| Compound | Symmetry | Case | Theory | Result |
|---|---|---|---|---|
| BaNbRhAs2 | I-4m2 | (101) surface, ending in Nb over As and, on the other side, ending in Ba over Rh | DFT-r2SCAN | average surface formation energy 1.24 J m⁻²; mean tensile surface stress τ (in-plane average) 0.3 N/m |
| Ir3B2 | Imma | (011) surface, ending in B (out of IrB) over Ir and, on the other side, ending in Ir (out of IrB) over Ir | DFT-r2SCAN | average surface formation energy 2.65 J m⁻²; mean tensile surface stress τ (in-plane average) 3.7 N/m |
| tetragonal YPd2GeSi | I4mm, tetragonal | (103) surface, top layer Pd, then Si and, on the other side, top layer Pd, then Ge | DFT-r2SCAN | average surface formation energy 1.22 J m⁻²; mean tensile surface stress τ (in-plane average) 1.2 N/m |
| Gd5Y11O24 | P1 | (001) surface, ending in GdO3 over Gd2YO3 and, on the other side, ending in YO2 over Y2O2 | DFT-r2SCAN | average surface formation energy 1.29 J m⁻²; occupied surface-state energy relative to the VBM 0.35 eV; onset of empty surface states below the bulk CB edge 0.77 eV; mean tensile surface stress τ (in-plane average) 0.3 N/m |
| monoclinic BaCuN | C2/c, monoclinic | (001) surface, top layer Ba, then N and, on the other side, top layer Ba, then Ba and N | DFT-r2SCAN | average surface formation energy 0.74 J m⁻²; mean tensile surface stress τ (in-plane average) 0.6 N/m |
| trigonal La2Pd4InGa | P-3m1, trigonal | (0001) surface, top layer a half layer of Pd, then In and, on the other side, top layer a half layer of Pd, then La, Pd and Ga | DFT-r2SCAN | average surface formation energy 1.13 J m⁻²; mean tensile surface stress τ (in-plane average) 1.2 N/m |
| tetragonal La2MnAgAs2O2 | P-4m2, tetragonal | (001) surface, top layer As, then MnAg and, on the other side, top layer La, then 2 O | DFT-r2SCAN | average surface formation energy 1.14 J m⁻²; mean tensile surface stress τ (in-plane average) -1.2 N/m |
| hexagonal HoAgPb | P63mc, hexagonal | (10-12) surface, top layer a half layer of Ag, then Pb | DFT-r2SCAN | average surface formation energy 1.04 J m⁻²; mean tensile surface stress τ (in-plane average) 0.9 N/m |
| cubic NiHg4 | Im-3m, cubic | (211) surface, top layer 2 Hg, then NiHg2 and, on the other side, top layer NiHg2, then 2 Hg | DFT-r2SCAN | average surface formation energy 0.77 J m⁻²; mean tensile surface stress τ (in-plane average) 0.5 N/m |
| hexagonal Nb2NiAl3 | P63/mmc, hexagonal | (10-11) surface, top layer a half layer of Nb, then 2 Al and, on the other side, top layer a half layer of Nb, then NbAl | DFT-r2SCAN | average surface formation energy 2.45 J m⁻²; mean tensile surface stress τ (in-plane average) 1.9 N/m |
| full-Heusler Ni2HfSn | Fm-3m, cubic | (111) surface, top layer Hf, then Ni and, on the other side, top layer Ni, then Sn | DFT-r2SCAN | average surface formation energy 1.93 J m⁻²; mean tensile surface stress τ (in-plane average) 2.4 N/m |
| tetragonal Pd5InAs | P4/mmm, tetragonal | (100) surface, top layer Pd3As, then Pd2In and, on the other side, top layer Pd2In, then Pd3As | DFT-r2SCAN | average surface formation energy 1.38 J m⁻²; mean tensile surface stress τ (in-plane average) 1.2 N/m |
| rhombohedral Zn2ScSbO6 | R3, rhombohedral | (10-17) surface, top layer O (out of ScO), then Zn and O and, on the other side, top layer O, then Sc (out of ScO) and O | DFT-r2SCAN | average surface formation energy 1.47 J m⁻²; mean tensile surface stress τ (in-plane average) 0.2 N/m |
| tetragonal Ti4CoBi2 | I4/mcm, tetragonal | (110) surface, top layer 2 Ti, then Bi and, on the other side, top layer 2 Bi, then 2 Ti | DFT-r2SCAN | average surface formation energy 0.94 J m⁻²; mean tensile surface stress τ (in-plane average) 0.8 N/m |
| hexagonal Zr5Pb3Sb | P63/mcm, hexagonal | (0001) surface, top layer Zr3Pb3, then Zr2Sb and, on the other side, top layer Zr2Sb, then Zr3Pb3 | DFT-r2SCAN | average surface formation energy 1.34 J m⁻²; mean tensile surface stress τ (in-plane average) 1.4 N/m |
| ScNi2 | Fd-3m | (111) surface, ending in Sc over Ni and, on the other side, ending in 3 Ni over Sc | DFT-r2SCAN | average surface formation energy 2.13 J m⁻²; mean tensile surface stress τ (in-plane average) 1.5 N/m |
| MnRh | Pm-3m | (111) surface, ending in Rh over Mn and, on the other side, ending in Mn over Rh | DFT-r2SCAN | average surface formation energy 2.34 J m⁻²; mean tensile surface stress τ (in-plane average) 1.5 N/m |
| LaIr3Si7 | R-3c | (11-23) surface, ending in La over Si and, on the other side, ending in Si over Si and 2 Si | DFT-r2SCAN | average surface formation energy 1.37 J m⁻²; mean tensile surface stress τ (in-plane average) 2.8 N/m |
| rhombohedral Zr2Co3Sn2 | R3m, rhombohedral | (10-11) surface, top layer Zr, then Co, Sn, Co, Zr and Co and, on the other side, top layer Sn, then Co, Zr, Co, Sn and Co | DFT-r2SCAN | average surface formation energy 1.86 J m⁻²; mean tensile surface stress τ (in-plane average) 1.5 N/m |
| cubic LiMgAuSn | F-43m, cubic | (111) surface, top layer Li, then Sn and, on the other side, top layer Mg, then Au | DFT-r2SCAN | average surface formation energy 0.55 J m⁻²; mean tensile surface stress τ (in-plane average) 2.6 N/m |
| CsCl-type ScRu | - | (100) surface, top layer Ru, then Sc and, on the other side, top layer Sc, then Ru | DFT-r2SCAN | average surface formation energy 2.27 J m⁻²; mean tensile surface stress τ (in-plane average) 0.7 N/m |
| pilsenite (Bi4Te3) | - | (0001) surface, top layer Te, then Bi and, on the other side, top layer Bi, then Bi | r2SCAN+rVV10 | average surface formation energy 0.21 J m⁻²; mean tensile surface stress τ (in-plane average) 0.7 N/m |
| orthorhombic Na2CdCl4 | Pbam, orthorhombic | (010) surface, top layer Na, then Cl and, on the other side, top layer Cl, then Cd | DFT-r2SCAN | average surface formation energy 0.25 J m⁻²; occupied surface-state energy relative to the VBM 0.37 eV; mean tensile surface stress τ (in-plane average) 0.2 N/m |
| tetragonal Ta4Rh5Sb5 | I-4, tetragonal | (312) surface, top layer Ta2RhSb3 (out of Ta4Rh3Sb4), then Rh (out of RhSb) and Rh and, on the other side, top layer Sb (out of RhSb), then Ta2Rh3Sb (out of Ta4Rh4Sb4) and RhSb | DFT-r2SCAN | average surface formation energy 1.84 J m⁻²; mean tensile surface stress τ (in-plane average) 0.9 N/m |